{"compound": "Al5Sb3Se3", "space_group": "Pmm2", "method": "DFT (PBEsol)", "hole mass (harmonic mean over directions) [m_e]": 0.264, "shear modulus (Hill average) [GPa]": 18.52, "Young's modulus (Hill average) [GPa]": 47.21, "Poisson's ratio (Hill average)": 0.274, "longitudinal speed of sound in a polycrystal [km/s]": 3.873}
{"compound": "Ag2LiNbS3Se", "space_group": "Cm", "method": "DFT (PBEsol)", "hole mass (harmonic mean over directions) [m_e]": 0.772, "shear modulus (Hill average) [GPa]": 10.28, "Young's modulus (Hill average) [GPa]": 26.40, "highest zone-centre vibration of the computed cell [cm⁻¹]": 435.2, "energy of mixing from LiAg2NbSe4 and LiAg2NbS4 in the P-42m structure [meV/atom]": -1.993, "Poisson's ratio (Hill average)": 0.283}
{"compound": "Lu2S2Te", "space_group": "Immm", "method": "DFT (PBEsol)", "hole mass (harmonic mean over directions) [m_e]": 0.292, "shear modulus (Hill average) [GPa]": 28.17, "Young's modulus (Hill average) [GPa]": 71.36, "Poisson's ratio (Hill average)": 0.267, "longitudinal speed of sound in a polycrystal [km/s]": 3.657}
{"compound": "CsKCa2P2", "space_group": "P4mm", "method": "DFT (PBEsol)", "hole mass (harmonic mean over directions) [m_e]": 0.696, "shear modulus (Hill average) [GPa]": 9.20, "Young's modulus (Hill average) [GPa]": 24.59, "elastic constant C11 [GPa]": 51.23, "elastic constant C12 [GPa]": 6.69}
{"compound": "Al6P5Sb", "space_group": "P3m1", "method": "MS-B86bl", "hole mass (harmonic mean over directions) [m_e]": 0.288}
{"compound": "BaCa2Sb2", "space_group": "P-3m1", "method": "HLE17", "hole mass (harmonic mean over directions) [m_e]": 0.739}
{"compound": "MgNa2Se4Sn", "space_group": "I-4", "method": "r2SCAN+D3(BJ)-ATM", "hole mass (harmonic mean over directions) [m_e]": 0.650}
{"compound": "CsIrTe2", "space_group": "R-3m", "method": "MGGAC", "hole mass (harmonic mean over directions) [m_e]": 1.191}
{"compound": "Ge5N8Si", "space_group": "F-43m", "method": "MN15-L", "hole mass (harmonic mean over directions) [m_e]": 0.672}
{"compound": "Bi4MgO8", "space_group": "P-1", "method": "PBEsol+D3(BJ)", "hole mass (harmonic mean over directions) [m_e]": 1.215}
{"compound": "Hf3O8Zr", "space_group": "P-43m", "method": "DFT (PBEsol)", "remark": "doubtful", "hole mass (harmonic mean over directions) [m_e]": 1.136}
{"compound": "Br3Na", "space_group": "P-1", "method": "MS-PBEl", "remark": "doubtful", "hole mass (harmonic mean over directions) [m_e]": 4.088}
{"compound": "IO6ScSn", "space_group": "P312", "method": "mBJ", "remark": "doubtful", "hole mass (harmonic mean over directions) [m_e]": 0.656}
{"compound": "Cu2GaInO4", "space_group": "P-6m2", "method": "MS0", "remark": "doubtful", "hole mass (harmonic mean over directions) [m_e]": 3.305}
{"compound": "Au2BaO2", "space_group": "I41/amd", "method": "SCAN+rVV10", "hole mass (harmonic mean over directions) [m_e]": 0.405}
{"compound": "AgAs2AuCs4", "space_group": "C2/m", "method": "PBEsol+D3(BJ)", "hole mass (harmonic mean over directions) [m_e]": 0.797}
{"compound": "Ge2S6Sn", "space_group": "C2/c", "method": "GLLB-SC", "remark": "doubtful", "hole mass (harmonic mean over directions) [m_e]": 1.324}
{"compound": "O6Pb2SnTi", "space_group": "P4mm", "method": "WC", "hole mass (harmonic mean over directions) [m_e]": 0.675}
{"compound": "Br3ClLi2Mg", "space_group": "Amm2", "method": "DFT (PBEsol)", "hole mass (harmonic mean over directions) [m_e]": 0.892, "shear modulus (Hill average) [GPa]": 14.76, "Young's modulus (Hill average) [GPa]": 36.40, "highest zone-centre vibration of the computed cell [cm⁻¹]": 349.7, "energy of mixing from Li2MgBr4 and Li2MgCl4 in the Cmmm structure [meV/atom]": 4.714, "Poisson's ratio (Hill average)": 0.233}
{"compound": "HfSn2GeO8", "space_group": "Cmm2", "method": "DFT (PBEsol)", "hole mass (harmonic mean over directions) [m_e]": 1.603, "shear modulus (Hill average) [GPa]": 100.3, "Young's modulus (Hill average) [GPa]": 259.1, "Poisson's ratio (Hill average)": 0.291, "longitudinal speed of sound in a polycrystal [km/s]": 6.794}
{"compound": "Al2Mg2O5", "space_group": "Ima2", "method": "r2SCAN meta-GGA", "remark": "doubtful", "hole mass (harmonic mean over directions) [m_e]": 1.340}
{"compound": "SSe2TeW2", "space_group": "Cm", "method": "DFT-LDA", "hole mass (harmonic mean over directions) [m_e]": 0.980}
{"compound": "Bi4KMg4Rb3", "space_group": "I4mm", "method": "SCAN", "remark": "doubtful", "hole mass (harmonic mean over directions) [m_e]": 0.407}
{"compound": "Rb2LiZrOF5", "space_group": "I4mm", "method": "AM05", "remark": "doubtful", "hole mass (harmonic mean over directions) [m_e]": 2.886}